DFT-PBE gives AlCoMnSi in F$\bar{4}$3m (ε = +1.5% along [111], all other strain components zero) a lowest optical phonon at the zone centre (negative if imaginary) of 220.1 cm⁻¹.
PW91 predicts that a sheet of Bi2InSbTe6 (+0.5% biaxial strain in its plane) (remark: doubtful) has an ionization energy of 5.34 eV.
DFT-r2SCAN predicts that wurtzite InN in P6$_{3}$mc (-3% (10$\bar{1}$0) biaxial strain) has an energy relative to the unstrained cell of 20.61 meV/atom and a mean in-plane stress, positive in tension of -6.879 GPa.
rev-vdW-DF2 predicts that Mo$_{4}$SSe$_{7}$ in Pm (under uniaxial strain of -1.2% in the [100] direction) has a hole mass (harmonic mean over directions) of 0.990 m_e, an energy relative to the unstrained cell of 1.553 meV/atom and a uniaxial stress, positive in tension of -2.010 GPa.
DFT (LDA) gives a nanosheet of H$_{4}$MgCdO$_{4}$ (in-plane ε$_{xx}$ = ε$_{yy}$ = +4%) a calculated smallest direct gap of 2.662 eV.
SevenNet-0 (machine-learned potential) gives NiPtIr$_{2}$Si$_{4}$ in Pm (+2.4% (100) biaxial strain) a volume of 14.4 Å³ per atom.
SCAN gives TiAgCo$_{2}$ in P$\bar{6}$m2 (remark: doubtful: it includes the strain energy of another functional's geometry) a formation energy of 0.19 eV per atom.
DFT-PBE gives MgCaNCl in I$\bar{4}$m2 a volume of 17.6 Å³ per atom.